Calculated properties

Within r²SCAN+U, FeV2O6 (space group C2/c, #15) is found to have a ρ of 3.37 g/cm3 and an energy relative to competing phases of 26 meV/atom.